{"formula": "Fe2Pd8Au", "sg": "C2/m", "case": "(100) surface, 13.2 Å film", "xc": "r2SCAN", "surface energy γ [J/m^2]": 1.9}
{"formula": "Pt2NiCuAl6(11-20) slab", "sg": "P3m1", "case": "8.3 Å film", "xc": "r2SCAN", "surface energy γ [J/m^2]": 1.5}
{"formula": "Ti2FePtSb2", "sg": "I-42d", "case": "(110) surface, 6.4 Å film", "xc": "PBEsol", "surface energy γ [J/m^2]": 1.8}
{"formula": "NbW2Mo(110) slab", "sg": "F-43m", "case": "6.7 Å film", "xc": "PBEsol", "surface energy γ [J/m^2]": 3.4}
{"formula": "Sc2Se2Te", "sg": "Immm", "case": "(100) surface, 5.9 Å film", "xc": "r2SCAN", "surface energy γ [J/m^2]": 1.0}
{"formula": "Sr2SbBr(11-20) slab", "sg": "R-3m", "case": "4.7 Å film", "xc": "r2SCAN", "surface energy γ [J/m^2]": 0.5}
{"formula": "KRh2P2", "sg": "I4/mmm", "case": "(100) surface, 7.8 Å film", "xc": "MS-B86bl", "remark": "doubtful: it includes the strain energy of another functional's geometry", "surface energy γ [J/m^2]": 1.0}
{"formula": "Co5Ni(10-10) slab", "sg": "P-62m", "case": "3.7 Å film", "xc": "r2SCAN", "surface energy γ [J/m^2]": 2.6}
{"formula": "CaMg5P4", "sg": "P-3m1", "case": "(11-20) surface, 4.2 Å film", "xc": "HSE06", "surface energy γ [J/m^2]": 0.8}
{"formula": "BeAg2SnSe4(100) slab", "sg": "I-4", "case": "14.7 Å film", "xc": "r2SCAN", "surface energy γ [J/m^2]": 0.8}
{"formula": "Hg2ZnSeTe2(010) slab", "sg": "Cm", "case": "4.4 Å film", "xc": "PET-OMat-S+D3(BJ) (machine-learned potential)", "surface energy γ [J/m^2]": 0.3}
{"formula": "Ti4MoN4", "sg": "I4/m", "case": "(001) surface, 8.4 Å film", "xc": "PBEsol", "surface energy γ [J/m^2]": 1.8}